Calculated properties

When KSrBr3 in Cmcm is calculated with HSE, the computed largest energy gap near the Fermi level is 5.502 eV and the computed HOMO-LUMO energy gap ΔE$_{HL}$ is 5.502 eV.
When silver substituting for gold in tetragonal AuNaC$_2$ in P4/mmm, #123 (on 1 of 16 sublattice sites) is calculated with HISS+SOC, the computed largest energy gap near the Fermi level is 2.016 eV and the computed HOMO-LUMO energy gap ΔE$_{HL}$ is 2.016 eV.
We ran HSE on zirconium substituting for indium (site 2 of 2) in rhombohedral In$_2$Zn$_3$Se$_6$ in R3, #146 (on 1 of 6 sublattice sites) and found that its computed largest energy gap near the Fermi level is 1.689 eV, its computed HOMO-LUMO energy gap ΔE$_{HL}$ is 0.000 eV, its total magnetic moment per cell is 1 Bohr magnetons and its highest spin moment of any atom is 0.336 Bohr magnetons.
We ran HSE on neutral interstitial oxygen in tetragonal SrTeO$_4$ in I4$_1$/a, #88 (supercell of 24 atoms) and found that its computed largest energy gap near the Fermi level is 2.886 eV and its computed HOMO-LUMO energy gap ΔE$_{HL}$ is 2.886 eV.
We ran HSE on zinc substituting for calcium in rhombohedral Ca$_3$LiSbO$_6$ in R$\bar{3}$c, #167 (on 1 of 12 sublattice sites) and found that its computed largest energy gap near the Fermi level is 5.040 eV and its computed HOMO-LUMO energy gap ΔE$_{HL}$ is 5.040 eV.
When mercury substituting for lithium in trigonal CrLi$_2$O$_2$F in P$\bar{3}$m1, #164 (on 1 of 8 sublattice sites) is calculated with r²SCAN (remark: not the ground state), the computed largest energy gap near the Fermi level is 1.089 eV and the computed HOMO-LUMO energy gap ΔE$_{HL}$ is 0.426 eV.
We ran r²SCAN on oxygen substituting for fluorine in rhombohedral NiCaF$_6$ in R$\bar{3}$, #148 (on 1 of 24 sublattice sites) and found that its computed largest energy gap near the Fermi level is 1.299 eV and its computed HOMO-LUMO energy gap ΔE$_{HL}$ is 1.299 eV.
We ran DD-r2SCANH+SOC on platinum substituting for mercury in wurtz-stannite HgCu$_2$SiS$_4$ (on 1 of 4 sublattice sites) and found that its computed largest energy gap near the Fermi level is 0.684 eV and its computed HOMO-LUMO energy gap ΔE$_{HL}$ is 0.578 eV.
We ran GGA-PBEsol on a neutral oxygen interstitial in monoclinic Zn$_6$S$_2$SeTe$_3$ in Cm, #8 (supercell of 36 atoms) and found that its computed largest energy gap near the Fermi level is 0.848 eV and its computed HOMO-LUMO energy gap ΔE$_{HL}$ is 0.848 eV.
When monoclinic ordered MoSe$_{1.25}$Te$_{0.75}$ in Pm, #6 is calculated with HSEsol, the computed largest energy gap near the Fermi level is 1.143 eV and the computed HOMO-LUMO energy gap ΔE$_{HL}$ is 1.143 eV.
We ran HSE12s on monoclinic Gd$_6$AsO$_8$ in Cm, #8 (closely spaced dopants) and found that its computed largest energy gap near the Fermi level is 2.639 eV, its computed HOMO-LUMO energy gap ΔE$_{HL}$ is 2.639 eV, its total magnetic moment per cell is 84 Bohr magnetons and its highest spin moment of any atom is 6.968 Bohr magnetons.
When gallium substituting for aluminum in monoclinic Al$_2$K$_2$O$_3$F$_2$ in C2/m, #12 (doped with 12.5% gallium) is calculated with HSE, the computed largest energy gap near the Fermi level is 5.647 eV and the computed HOMO-LUMO energy gap ΔE$_{HL}$ is 5.647 eV.